First-principles data

r2SCAN meta-GGA run on Ba₃Pd₂Sr₂ (space group C2/m, No. 12) finished: Vzz at the Sr nucleus = 3.99 ×10²¹ V/m², asymmetry parameter of the electric field gradient at Sr = 0.10, Sr quadrupolar coupling magnitude = 29.4 MHz, highest Sr NQR frequency = 4.89 MHz, Vzz at the Pd nucleus = -3.04 ×10²¹ V/m², asymmetry parameter of the electric field gradient at Pd = 0.75
r2SCAN meta-GGA run on Cs₅O₆Re (space group C2/m, No. 12) finished: Vzz at the Re nucleus = 4.04 ×10²¹ V/m², asymmetry parameter of the electric field gradient at Re = 0.24, Re quadrupolar coupling magnitude = 189 MHz, highest Re NQR frequency = 56.2 MHz
r2SCAN meta-GGA run on Ac2GeMoO8 (space group I-4) finished: Vzz at the Ge nucleus = 1.59 ×10²¹ V/m², asymmetry parameter of the electric field gradient at Ge = 0.00, Ge quadrupolar coupling magnitude = 7.52 MHz, highest Ge NQR frequency = 1.25 MHz, Vzz at the Mo nucleus = 8.99 ×10²¹ V/m², asymmetry parameter of the electric field gradient at Mo = 0.00
r2SCAN meta-GGA run on Co₂SnTi₂ (space group R-3m, No. 166) finished: Vzz at the Ti nucleus = 1.17 ×10²¹ V/m², asymmetry parameter of the electric field gradient at Ti = 0.00, Ti quadrupolar coupling magnitude = 6.96 MHz, highest Ti NQR frequency = 1.49 MHz, Vzz at the Co nucleus = -0.40 ×10²¹ V/m², asymmetry parameter of the electric field gradient at Co = 0.00
r2SCAN meta-GGA run on PSe₅Ti₄ (space group C2/m, No. 12) finished: Vzz at the P nucleus = -0.68 ×10²¹ V/m², asymmetry parameter of the electric field gradient at P = 0.19
r2SCAN meta-GGA run on Ag₄Y₃Zn₂ (space group Amm2, No. 38) finished: Vzz at the Zn nucleus = -0.89 ×10²¹ V/m², asymmetry parameter of the electric field gradient at Zn = 0.13, Zn quadrupolar coupling magnitude = 2.62 MHz, highest Zn NQR frequency = 0.783 MHz
r2SCAN meta-GGA run on NpPd₂Si₂ (space group I4/mmm, No. 139) finished: Vzz at the Pd nucleus = 0.39 ×10²¹ V/m², asymmetry parameter of the electric field gradient at Pd = 0.79, Pd quadrupolar coupling magnitude = 6.21 MHz, highest Pd NQR frequency = 1.70 MHz, Vzz at the Si nucleus = 1.15 ×10²¹ V/m², asymmetry parameter of the electric field gradient at Si = 0.04
r2SCAN meta-GGA run on As₄MgNi₃Sr₂ (space group P-4m2, No. 115) finished: Vzz at the Sr nucleus = 1.68 ×10²¹ V/m², asymmetry parameter of the electric field gradient at Sr = 0.55, Sr quadrupolar coupling magnitude = 12.4 MHz, highest Sr NQR frequency = 2.01 MHz, Vzz at the Mg nucleus = 0.05 ×10²¹ V/m², asymmetry parameter of the electric field gradient at Mg = 0.00
r2SCAN meta-GGA run on K7Au3O2 (space group I4/mmm) finished: Vzz at the O nucleus = 0.62 ×10²¹ V/m², asymmetry parameter of the electric field gradient at O = 0.00, O quadrupolar coupling magnitude = 0.381 MHz, highest O NQR frequency = 0.114 MHz
r2SCAN+U run on Cl₅InU (space group C2/c, No. 15) finished: Vzz at the In nucleus = 2.04 ×10²¹ V/m², asymmetry parameter of the electric field gradient at In = 0.01, In quadrupolar coupling magnitude = 38.1 MHz, highest In NQR frequency = 6.34 MHz
r2SCAN+rVV10 run on La2AgSe (space group Cmcm) finished: Vzz at the Ag nucleus = -13.4 ×10²¹ V/m², asymmetry parameter of the electric field gradient at Ag = 0.45, Vzz at the Se nucleus = 0.93 ×10²¹ V/m², asymmetry parameter of the electric field gradient at Se = 0.92
r2SCAN meta-GGA run on GaMoTi₆ (space group P-6m2, No. 187) finished: Vzz at the Mo nucleus = 2.79 ×10²¹ V/m², asymmetry parameter of the electric field gradient at Mo = 0.00, Mo quadrupolar coupling magnitude = 1.48 MHz, highest Mo NQR frequency = 0.445 MHz, Vzz at the Ga nucleus = -1.76 ×10²¹ V/m², asymmetry parameter of the electric field gradient at Ga = 0.00